At the r²SCAN level, the point defect Co(Zn) in monoclinic zinc tungsten oxide ZnWO4 (P2/c) (substituted fraction x = 1/8) shows a net spin moment of the cell of 3 μB and a largest spin moment on one atom of 2.624 μB. According to r2SCAN+SOC, a (11-20) slab of trigonal Hf-Ta-Nb compound HfTaNb (P3m1) (film thickness 4.7 Å) (remark: doubtful: it includes the strain energy of another functional's geometry) has a surface energy of 2.15 J/m2. At the MACE-MPA-0 (machine-learned potential) level, orthorhombic Ru-Co-Ni-Rh compound Ru4Co4Ni3Rh (Fmm2) shows a shear modulus (Hill average) of 117.1 GPa, a Young's modulus (Hill average) of 301.5 GPa, a highest zone-centre vibration of the computed cell of 224.4 cm⁻¹, an energy of mixing from RuCoNi and RuCoRh in the Pmm2 structure of 4.915 meV/atom, a Poisson's ratio (Hill average) of 0.287 and a longitudinal speed of sound in a polycrystal of 6.195 km/s. According to PBEsol, trigonal cobalt platinum telluride Co2PtTe6 (P-31m) has a lowest optical phonon at the zone centre (negative if imaginary) of 82.55 cm⁻¹. According to LDA, a (010) slab of orthorhombic hafnium platinum silicide HfPtSi2 (Pmn21) (film thickness 5.7 Å) has a work function of 4.73 eV. At the HISS level, a sheet of PbSnSe2 (R3m) (4 layers) shows a theoretical band gap of 0.00 eV. According to HLE17, a nanosheet of monoclinic platinum vanadium telluride PtV2Te6 (C2/m) (2-layer-thick film) has a work function of 6.35 eV. At the HSE06 level, a (001) slab of orthorhombic Ca-Ir-Zn compound Ca3Ir2Zn3 (Cmcm) (film thickness 22.2 Å) (remark: doubtful: it includes the strain energy of another functional's geometry) shows a surface energy of 0.81 J/m2. At the MACE-MPA-0 (machine-learned potential) level, the point defect Bi(S) (site 2 of 2) in trigonal TaW3S2Se6 (P3m1) (substituted fraction x = 1/6) (remark: doubtful: it includes the strain energy of another functional's geometry) shows a substitution energy of 2.67 eV. According to HSE06, a (10-10) slab of trigonal Y-Ag-Al compound Y3Ag2Al (P-3m1) (film thickness 8.7 Å) (remark: doubtful: it includes the strain energy of another functional's geometry) has a surface energy of 1.13 J/m2. According to r²SCAN, the point defect Mn(V) (8-fold site) in hexagonal V5CAs3 (P63/mcm) (substituted fraction x = 1/20) has a substitution energy of 0.42 eV. According to rVV10, trigonal HfTaS2Te2 (P3m1) has a density of states within about 0.4 eV of the Fermi level of 0.475 states/eV per atom. At the HSE06 level, a (101) slab of tetragonal zirconium nickel germanide ZrNi2Ge3 (I4/mmm) (film thickness 7.7 Å) (remark: doubtful: it includes the strain energy of another functional's geometry) shows a surface energy of 1.71 J/m2. At the r²SCAN level, a (100) slab of tetragonal La2Fe2O3S2 (I4/mmm) (film thickness 7.9 Å) (remark: doubtful) shows a work function of 3.45 eV. According to r²SCAN, the (110) surface of UNi2Sn (Fm-3m) (9.0 Å film) has a density of states within about 0.2 eV of the Fermi level of 1.064 states/eV per atom, a spin polarisation near the Fermi level of 45.19 % and a largest spin moment on one atom of 2.314 μB. According to rev-vdW-DF2, a nanosheet of monoclinic ordered SnS0.4Se1.6 (C2/m) (1L nanosheet) (remark: doubtful) has an electron effective mass of 0.34 m_e. At the r²SCAN level, the (001) surface of BaPtAl2 (Cmcm) (3.7 Å film) shows a mean distance to the nearest neighbour of 2.718 Å, a distance between the film's outermost nuclei of 2.479 Å and a shortest distance between two atoms of 2.479 Å. At the HSE06 level, the point defect Li(Au) in tetragonal Sc-Au-Ga compound Sc4AuGa3 (P4/mmm) (substituted fraction x = 1/4) shows a density of states within about 0.4 eV of the Fermi level of 0.410 states/eV per atom. According to r2SCAN+D3(BJ), the point defect B(i)⁰ in tetragonal In-Sn compound In3Sn (P4/mmm) (supercell size: 32 atoms, chemical potential limit: In-rich) (remark: doubtful) has a formation energy of 2.08 eV. At the PBEsol level, the point defect V(Rh)⁰ (14-fold site) in tetragonal Rh-Co-Ga compound Rh3CoGa4 (P4/mmm) (32-site supercell) (remark: doubtful) shows a net spin moment of the cell of 1.672 μB. According to HSE06, a (001) slab of monoclinic Nb-Ni compound Nb2Ni7 (C2/m) (film thickness 17.6 Å) has a density of states within about 0.2 eV of the Fermi level of 0.499 states/eV per atom. According to HSE06, a (10-10) slab of hexagonal hafnium gallium phosphide Hf6GaP2 (P-62m) (film thickness 6.2 Å) has a theoretical band gap of 0.00 eV. At the HSE06 level, a (101) slab of tetragonal Ti-Ru compound Ti3Ru2 (P4/mmm) (film thickness 9.0 Å) (remark: doubtful: it includes the strain energy of another functional's geometry) shows a surface energy of 2.89 J/m2. According to PBEsol, the point defect C(i)⁰ in tetragonal Ta-Pd-Zn compound TaPd6Zn (P4/mmm) (vs. pure elements, 32 atoms/cell) has a formation energy of 1.61 eV. According to MACE-MPA-0 (machine-learned potential), cubic Ti-Ta-W compound TiTaW2 (F-43m) has a formation energy of -0.04 eV/atom. According to HSE03, the (110) surface of BeCdO2 (I-42d) (8.2 Å film) has a theoretical smallest direct gap of 3.026 eV. At the LDA level, a (10-10) slab of trigonal nickel zinc germanide Ni2Zn2Ge (P-3m1) (film thickness 10.2 Å) (remark: doubtful: it includes the strain energy of another functional's geometry) shows a surface energy of 1.97 J/m2. According to r²SCAN, a (101) slab of tetragonal Co-Cu-Sn compound CoCuSn4 (P4/mmm) (film thickness 7.2 Å) (remark: doubtful: the cells may be in different spin or electronic states, so their differences needn't come from the stated change) has a surface energy of 0.60 J/m2. According to HSE06, the point defect In(Tl) (site 1 of 2) in rhombohedral francium thallium chloride FrTlCl3 (R-3) (substituted fraction x = 1/6) has a theoretical widest gap near the Fermi level of 2.401 eV and a theoretical gap between filled and empty levels of 2.401 eV. At the PBEsol level, the point defect Sb(Ge) in tetragonal strontium magnesium iridium germanide SrMgIrGe2 (I-4m2) (substituted fraction x = 1/10) shows a density of states within about 0.4 eV of the Fermi level of 0.535 states/eV per atom. At the r²SCAN level, P substituting for S (site 2 of 2) in BaLaMn2S5 (P4/mmm) (1 in 20) (remark: not the ground state) shows a substitution energy of 2.26 eV. According to r2SCAN+D3(BJ), the point defect Cl(O) in rhombohedral hafnium zirconium oxide HfZr3O (R-3m) (substituted fraction x = 1/7) has a density of states within about 0.4 eV of the Fermi level of 0.723 states/eV per atom.